First-principles data

Calculations on SrPt4Ga2 in P4_2/mnm with HSE06 (remark: doubtful: it includes the strain energy of another functional's geometry) yield a ΔEf of -0.86 eV/atom.
With HSE06, we obtain for the KGeTe3(001) surface in P-1 (13.0 Å slab) an E_vac − E_VBM of 4.04 eV.